r2SCAN meta-GGA run on BaCa2O3 (#164) finished: phonon contribution to the Helmholtz free energy (T = 50 K) = 44 meV/atom, phonon contribution to the Helmholtz free energy (T = 100 K) = 42 meV/atom, phonon contribution to the Helmholtz free energy (T = 200 K) = 29 meV/atom, phonon contribution to the Helmholtz free energy (T = 298 K) = 7 meV/atom, phonon contribution to the Helmholtz free energy (T = 600 K) = -102 meV/atom, phonon contribution to the Helmholtz free energy (T = 1000 K) = -304 meV/atom
r2SCAN+U run on AgNiInF6 (#163) finished: phonon contribution to the Helmholtz free energy (T = 50 K) = 45 meV/atom, phonon contribution to the Helmholtz free energy (T = 100 K) = 42 meV/atom, phonon contribution to the Helmholtz free energy (T = 200 K) = 26 meV/atom, phonon contribution to the Helmholtz free energy (T = 298 K) = 2 meV/atom, phonon contribution to the Helmholtz free energy (T = 600 K) = -114 meV/atom, phonon contribution to the Helmholtz free energy (T = 1000 K) = -326 meV/atom
r2SCAN meta-GGA run on SrMnPtO6 (P312) finished: phonon contribution to the Helmholtz free energy (T = 50 K) = 67 meV/atom, phonon contribution to the Helmholtz free energy (T = 100 K) = 65 meV/atom, phonon contribution to the Helmholtz free energy (T = 200 K) = 56 meV/atom, phonon contribution to the Helmholtz free energy (T = 298 K) = 39 meV/atom, phonon contribution to the Helmholtz free energy (T = 600 K) = -48 meV/atom, phonon contribution to the Helmholtz free energy (T = 1000 K) = -219 meV/atom
r2SCAN+rVV10 run on C16H10CdN6S2 (#2) finished: phonon contribution to the Helmholtz free energy (T = 50 K) = 185 meV/atom, phonon contribution to the Helmholtz free energy (T = 100 K) = 184 meV/atom, phonon contribution to the Helmholtz free energy (T = 200 K) = 177 meV/atom, phonon contribution to the Helmholtz free energy (T = 298 K) = 167 meV/atom, phonon contribution to the Helmholtz free energy (T = 600 K) = 114 meV/atom, phonon contribution to the Helmholtz free energy (T = 1000 K) = 4 meV/atom
r2SCAN+rVV10 run on Pb2As3O6Cl (#62) finished: phonon contribution to the Helmholtz free energy (T = 50 K) = 53 meV/atom, phonon contribution to the Helmholtz free energy (T = 100 K) = 49 meV/atom, phonon contribution to the Helmholtz free energy (T = 200 K) = 32 meV/atom, phonon contribution to the Helmholtz free energy (T = 298 K) = 7 meV/atom, phonon contribution to the Helmholtz free energy (T = 600 K) = -108 meV/atom, phonon contribution to the Helmholtz free energy (T = 1000 K) = -318 meV/atom
r2SCAN meta-GGA run on IrSb2 (P21/c) finished: phonon contribution to the Helmholtz free energy (T = 50 K) = 28 meV/atom, phonon contribution to the Helmholtz free energy (T = 100 K) = 24 meV/atom, phonon contribution to the Helmholtz free energy (T = 200 K) = 4 meV/atom, phonon contribution to the Helmholtz free energy (T = 298 K) = -27 meV/atom, phonon contribution to the Helmholtz free energy (T = 600 K) = -166 meV/atom, phonon contribution to the Helmholtz free energy (T = 1000 K) = -410 meV/atom
r2SCAN meta-GGA run on Bi2MgSnO6 (#146) finished: phonon contribution to the Helmholtz free energy (T = 50 K) = 57 meV/atom, phonon contribution to the Helmholtz free energy (T = 100 K) = 55 meV/atom, phonon contribution to the Helmholtz free energy (T = 200 K) = 43 meV/atom, phonon contribution to the Helmholtz free energy (T = 298 K) = 23 meV/atom, phonon contribution to the Helmholtz free energy (T = 600 K) = -75 meV/atom, phonon contribution to the Helmholtz free energy (T = 1000 K) = -263 meV/atom
r2SCAN meta-GGA run on Tm6ReO12 (#148) finished: phonon contribution to the Helmholtz free energy (T = 50 K) = 61 meV/atom, phonon contribution to the Helmholtz free energy (T = 100 K) = 58 meV/atom, phonon contribution to the Helmholtz free energy (T = 200 K) = 48 meV/atom, phonon contribution to the Helmholtz free energy (T = 298 K) = 29 meV/atom, phonon contribution to the Helmholtz free energy (T = 600 K) = -66 meV/atom, phonon contribution to the Helmholtz free energy (T = 1000 K) = -248 meV/atom